When the first intermediate in the aqueous cleavage of the Al-O bond of Al(OH)2(H2O)-OSi(OH)3 (a cluster model of a silicate of Al) by HF with H3O⁺ (3 further explicit waters, etchant at 1 mol/L, its parts already together, a path on which the metal first binds the new group; at this point: with the bond whole and a new group other than water on the metal) is calculated with B3LYP-D4/C-PCM, the Al–O_LG distance (LG: leaving group) is 1.792 Å, the Al–F bond distance (new bond) is 1.749 Å and the angle between the newly formed bond and the leaving-group bond is 178 °. We ran ωB97X-D3(BJ) on an intermediate of the gas-phase ligand exchange Rh(acac)(cod) + Al(CH3)3 → Rh(CH3)(cod) + Al(acac)(CH3)2 (singlet, with both the old and the new bonds; acac: acetylacetonate, cod: 1,5-cyclooctadiene) and found that its d(Al–O) for the bond formed by the reaction is 1.85 Å and its MBO(Al–O) for the bond formed during the reaction is 0.66. When the reactant complex of the gas-phase ligand exchange Ir(acac)(CO)2 + Al(C2H5)3 → Ir(C2H5)(CO)2 + Al(C2H5)2(acac) (singlet; acac: acetylacetonate) is calculated with ωB97X-D3(BJ), the d(Al–O) for the bond formed by the reaction is 2.02 Å and the MBO(Al–O) for the bond formed during the reaction is 0.36. When the Al_Ir–O_Ir pair (with O off-center) in cubic iridium in Fm3̄m (108 atoms in the defect-free supercell) is calculated with r2SCAN, the Al–O distance in the lowest-energy configuration found is 1.79 Å.